DFT results

At the r2SCAN+rVV10 level, the reaction Ru(acac)3 → Ru(acac)2* + acac* (Ru(acac)3 = tris(acetylacetonato)ruthenium) on amorphous TiO₂ surface with an OH density of 4.1 nm⁻² (1.46 nm² surface unit cell) (remark: not checked against measurements; one patch of a glass that a learned potential made) shows a ΔE, separated reactants → adsorbed products of -0.98 eV.

At the ωB97M-V//ωB97X-D3(BJ) level, the EI fragmentation pathway IrO + e⁻ → Ir⁺ + O + 2e⁻ (gas phase) (remark: not checked against measurements; a ground state's spin is unsure) shows a thermochemical threshold at 0 K of 13.40 eV.

According to HSE06 hybrid DFT, the O-vacancy pair (O_C–V_Si) in 4H-silicon carbide (4H polytype, charge +1, spin 3/2, on the hexagonal site of C and the quasi-cubic site of Si, about Cs symmetry, nucleus: C with 4 Si at 1.88 to 1.90 Å, 2.9 Å from the atom with the most spin, mean of 4 alike) (remark: a state with opposed spins is lower; not HSE06's ground state) has an A_iso(¹³C) of 6.97 MHz, an axial component b of the carbon-13 hyperfine tensor (A∥ = a + 2b) of 1.60 MHz, a spin-up minus spin-down electron count in the atom's Voronoi cell of 0.044 electrons, an atomic s spin population ρ_s (PAW sphere) of 0.004 electrons and a site-projected net spin of p character (PAW sphere) of 0.024 electrons.

According to HSE06 hybrid DFT, O_i near the a-SiO₂/a-InGaZnO₄ interface (1.7 Å into the amorphous InGaZnO4 from interface 2, bonded to 1 O at charge +2, bonded to 1 Ga + 1 In + 1 Zn at charge -2) (remark: one site in one model; this method missed its lab check) has an isotropic 17O hyperfine splitting constant of the atom bearing the most spin density, in the +2 charge state of -40.6 MHz.

According to harmonic transition-state theory on r2SCAN+rVV10//rev-vdW-DF2, the reaction PH* → H* + P* on Si-terminated hexagonal MoSi2(10-11) (remark: the same calculation in rev-vdW-DF2 missed its lab check on barriers) has a log10 of the reverse rate constant in s⁻¹ at 300 °C, per site at unit coverages of 5.2.

According to r2SCAN molecular dynamics, one impact of a neutral 15 eV Ar atom on bare Cu(111) (incident along the normal, aimed at a point 0.1 Å from the highest Cu atom, on a line that passes 0.10 Å from Cu at the top and 1.36 Å from Cu 2.1 Å below the top, slab at 0 K, depths below the host's highest atom, negative above it) (remark: one trajectory, not a mean) has an increase in potential energy at t = 1.3 fs of -0.03 eV, an increase in potential energy at t = 8.9 fs of -0.02 eV, an increase in potential energy at t = 16.6 fs of 0.14 eV, an increase in potential energy at t = 24.4 fs of 1.25 eV, an increase in potential energy at t = 35.1 fs of 10.06 eV and an increase in potential energy at t = 60.2 fs of 6.96 eV.

At the harmonic transition-state theory on optB88-vdW//rev-vdW-DF2 level, hydrogen loss from adsorbed CHNH (CHNH* → CNH* + H*) on the Si/Ti-terminated C54-TiSi₂(131) slab with bulk axes a < b < c (remark: the same calculation in rev-vdW-DF2 missed its lab check on barriers) shows a decadic logarithm of the forward rate coefficient in s⁻¹ at 200 °C of 6.2, a decadic logarithm of the forward rate coefficient in s⁻¹ at 300 °C of 7.6, a decadic logarithm of the forward rate coefficient in s⁻¹ at 400 °C of 8.5 and a log10 of the reverse rate constant in s⁻¹ at 300 °C, per site at unit coverages of 9.7.

According to r2SCAN-D4//ωB97X-D3(BJ), the gas-phase dissociative ionization e⁻ + TiF4(SMe2) → TiF3(SMe2) + F⁺ + 2 e⁻ (remark: not checked against measurements) has a thermochemical threshold at 0 K of 23.36 eV.

At the r2SCAN+rVV10 level, atomic O on Cl/Ge(111) with a single Cl bonded to each top Ge atom (0.80 adsorbates per nm²) (remark: a bond of the surface opens) shows a shortest O_ads–Ge_surf bond distance of 1.74 Å.

According to RPBE, substitutional Cl on Sc sites at the Al₃Sc(111)/O-terminated α-quartz SiO₂(0001) coincidence interface (A = 0.87 nm² per solute, coincidence lattice of 3:4 surface meshes, azimuthal rotation 30°, SiO₂ strained by 1.7% and 1.7%) (remark: not checked against measurements; an idealized interface, with no sites tried inside the SiO2; the partner has distorted; a lower structure may exist; the solute relaxes over 1 Å off that site) has an energy of the solute at its most stable segregation site minus that on a substitutional site in bulk Al₃Sc of -3.44 eV.

At the r2SCAN ΔSCF level, the C-H pair (C_O–Hᵢ) in α-aluminum oxide (charge +1, atom: Al with 5 O at 1.83 to 2.01 Å, 1 H at 1.89 Å and 1 C at 2.10 Å, 1.9 Å from the defect) (remark: such values missed their lab check, which had only other elements) shows an Al 2p BE shift vs. pristine crystal of 0.12 eV, an initial-state contribution to the Al 2p core-level shift relative to the perfect crystal of 0.32 eV and a final-state contribution to the Al 2p core-level shift relative to the perfect crystal of -0.20 eV.

At the r2SCAN-D4/SMD//B3LYP-D4 with no outer waters and a literature proton hydration energy level, the reversible dissociation of C₆H₆O(aq) to C₆H₅O⁻(aq) and H⁺(aq) (ligand, in any protonation state: phenolate) (remark: the same calculation in ωB97M-V/SMD missed its lab check; the method's mean absolute error on like measurements is 3.4 log units) shows an acid dissociation constant (pKa) at 25 °C of 15.0.

At the r2SCAN-D4//ωB97X-D3(BJ) level, the gas-phase dissociative electron attachment e⁻ + AlF3(OMe2) → AlF2(OMe2) + F⁻ (remark: not checked against measurements) shows a thermochemical threshold at 0 K of 3.70 eV.

According to r2SCAN meta-GGA, a Si dangling bond (backed by two Si and one Ge) with added F near the interface of SiO2 on Si0.75Ge0.25(110) strained to Si (at a depth of 0.9 Å in the Si₀.₇₅Ge₀.₂₅ from interface 2) (remark: one site in one model; the site was built around H, so may be tight; a lower structure may be missing; not checked against measurements) has an energy of reaction for passivation, with the atomic chemical potential fixed by F₂ molecules and E_F at the centre of the Si₀.₇₅Ge₀.₂₅ band gap (negative if energy is released) of -4.65 eV and a passivation reaction energy (negative if exothermic) from HF, releasing 1/2 H2 (Fermi level at mid-gap of Si0.75Ge0.25) of -1.83 eV.

According to rev-vdW-DF2, the band of the torsion of SiH2 bonded to Si (mixed with the motion of the slab's own bonds; the lower in wavenumber of 2 such; one mode per cell) at the reacting site after the step Si2H6(g) → Si2H5* + H* (at the two atoms of one dimer (bare Si and bare Ge)) on clean, 2×1-reconstructed (001) face of silicon (2.4 nm² supercell) (remark: the product may have lower forms; less sure, as it couples to atoms that were held) has a harmonic normal-mode frequency of 302 cm^-1.

According to HSE06-D3(BJ)//r2SCAN+rVV10, the reaction GaCl* + F* + SiCl4(g) → GaCl2* + SiFCl3(g) at a top Ga atom (originally bonded to 5 F) on amorphous GaF₃ (a-GaF₃) (surface unit cell of 1.39 nm²) (remark: not checked against measurements; a state may be metastable; one site of one small amorphous model) has a reaction energy of the ligand uptake step of -0.64 eV.

At the r2SCAN+rVV10 level, the reaction Hf(OCH3)2* + 2 F* → Hf vacancy + HfF2(OCH3)2(g) at a top Hf atom (originally bonded to 6 F) on (100)-oriented HfF₄ surface (surface unit cell of 1.52 nm²) (remark: not checked against measurements; a state may be metastable) shows an energy to desorb the etch product of 4.25 eV.

According to B2GP-PLYP-D3(BJ)//ωB97X-D3(BJ), the gas-phase DEA reaction PdOCl + e⁻ → PdO⁻ + Cl (remark: not checked against measurements; spin-contaminated) has a thermochemical threshold at 0 K of 1.75 eV.

According to scalar-relativistic ωB97M-V, an isolated pair of neutral Cr and Au atoms (lowest electronic state found, classical scattering by the repulsive part of the potential, by centre-of-mass energy) (remark: not checked against measurements) has a σ_MT(E = 100 eV) of 4.39 Å², a σ_MT(E = 300 eV) of 2.78 Å², a σ_MT(E = 1000 eV) of 1.59 Å² and a σ_MT(E = 3000 eV) of 0.869 Å².

According to r2SCAN+rVV10, the reaction Sc-O + H2O → Sc-OH + H-O of one molecule with one Sc-O bond in Sc₂O₃ in non-crystalline form (at one 2.11 Å bond picked for a low transition state and for a low product, with the attacked Sc bonded to 6 O, and the leaving O to 4 Sc at angles of 101°, 104° and 113° to the bond) (remark: a learned potential made the glass) has a ΔZPE of the pre-reaction complex (vs. free molecule + bare glass) of 0.07 eV.

According to LDA on r2SCAN+rVV10 geometries, tetragonal (P4mm) PbTiO₃(001) sandwiched between short-circuited Pt(001) electrodes (17 cation layers, TiO₂-terminated, -3% biaxial strain, fcc Pt strained to match the film, abrupt interfaces, single domain) (remark: the same calculation in HSE06 missed its lab check) has an n-type SBH (polarization away from the interface) of 1.07 eV, a Φ_n (P pointing toward the interface) of 1.31 eV, a φ_Bp at the interface where P points from the electrode into the film of 0.63 eV and a hole barrier Φ_h at the interface with positive bound polarization charge of 0.39 eV.

According to r2SCAN meta-GGA, La on B's site in zinc-blende BP [F-43m] (neutral, La relaxed off the site) has a lanthanum–phosphorus separation (3 closest P atoms neighbouring La or its initial position) of 2.56 Å, a lanthanum–boron separation (2 closest B atoms neighbouring La or its initial position) of 2.74 Å and a lanthanum–phosphorus separation for the 4th closest P in the combined coordination environment of La and its unrelaxed site of 2.77 Å.

At the ωB97M-V//ωB97X-D3(BJ) level, the gas-phase dissociative ionization e⁻ + GaH2(NHMe) → GaH2 + NHMe⁺ (rearranged) + 2 e⁻ (remark: not checked against measurements) shows a thermochemical threshold at 0 K of 9.60 eV.

According to HSE06 on r2SCAN+rVV10 geometries, polar orthorhombic HfO₂ (space group 29) with cation-site Be at 9.38% and compensating O vacancies on 4.69% of the O sublattice (zero external stress, single Hf₂₉Be₃O₆₁ SQS cell, concerted ferroelectric switching by O migration across the cation layers via Pbcm) (remark: the polar phase is strongly distorted; a more distorted form of the stress-free polar phase is lower; includes an atom's hop to another site) has a calculated VBM–CBM gap (at the transition state) of 5.11 eV.

According to DD-RSH-CAM, a W-for-Ge substitution in alpha-germanium telluride (remark: spin-orbit coupling matters here, and is left out; a less sure level; may be too deep; less sure for a partly filled d or f shell; this method missed its lab check) has a (+/0) defect level above the top of the valence band of 0.53 eV and a (+/0) defect level below the bottom of the conduction band of 0.01 eV.

At the HSE06 on r2SCAN geometries level, a Ga atom (bonded to 4 O; 3.67 Å from the defect) at interstitial H (charge -1; as a hydroxyl; nearest metals Zn at 2.4 Å, Zn at 2.5 Å, In at 2.6 Å, Zn at 3.0 Å and Ga at 3.4 Å) in am-InGaZnO₄ (remark: such values missed their lab check; a learned potential made the glass; metals trap two of the electrons, and in HSE06 such forms are almost never as stable as charge +1) shows a C_Q (e²qQ/h) of ⁷¹Ga of -18.0 MHz.

At the DFT (PBEsol) level, randomly placed Zr vacancies in ZrN [Fm-3m] (5.8 per 100 lattice sites, or 12% of the Zr sites) shows an rms displacement u_rms of atoms from their lattice sites of 0.13 Å and a largest principal strain against the perfect crystal at equal volume (in any cell, uncertain by up to 2 points) of 0.4 %.

According to scalar-relativistic Hartree-Fock, an isolated pair of neutral Ar and Ni atoms (lowest electronic state found, classical scattering by the repulsive part of the potential, by centre-of-mass energy) (remark: not checked against measurements) has a σ_MT(E = 100 eV) of 3.13 Å², a σ_MT(E = 300 eV) of 1.82 Å², a σ_MT(E = 1000 eV) of 0.970 Å² and a σ_MT(E = 3000 eV) of 0.465 Å².

At the r2SCAN meta-GGA level, an O atom (bonded to 2 In and 2 Zn; 3.59 Å from the defect) at an O vacancy holding two H (charge 0; as two H on metals; the missing O was bonded to 2 In and 1 Ga; nearest metals Ga at 1.8 Å, In at 2.1 Å, Zn at 3.0 Å, In at 3.2 Å and Zn at 3.4 Å) in non-crystalline In–Ga–Zn oxide with [In]:[Ga]:[Zn] = 5:1:6 (remark: such values missed their lab check; a learned potential made the glass; includes a lasting rearrangement of the glass) shows a C_Q (e²qQ/h) of ¹⁷O of -1.72 MHz and an electric field gradient asymmetry parameter of 0.88.

According to r2SCAN meta-GGA, a P-for-O substitution in α-quartz silica [P3₂21] (total magnetization (μB): 0 for q = +5, 1 for q = +4) (remark: it has rearranged away from the named sites; an unsure charge correction; such energies were too low in their lab check) has a vertical emission energy for recombination of a conduction band electron with the defect in charge state +5 of 3.71 eV and a vertical excitation energy from the VBM to the defect level, initial charge state +5 of 2.90 eV.

According to r2SCAN-D4//ωB97X-D3(BJ), the gas-phase conversion of TaF₅ to TaF₄I via protonolysis by HI with release of HF (remark: the same calculation in ωB97M-V missed its lab check on transition metals' reaction enthalpies) has an enthalpy change from reactants to products at 298 K of 51.6 kJ/mol.

At the DFT-LDA level, polar orthorhombic (Pca21) Hf0.5Zr0.5O2 with Ga on 6.25% of the cation sites and compensating vacancies on 1.56% of the O sites ((111) film at +2% biaxial strain, one quasi-random Hf15Zr15Ga2O63 cell, single domain, axis 1 the long one and 3 along the polarization as counted from fluorite) (remark: not checked against measurements; functionals disagree widely) shows an effective thin-film piezoelectric coefficient d33,f (substrate-clamped, along the surface normal) of 0.11 pm/V.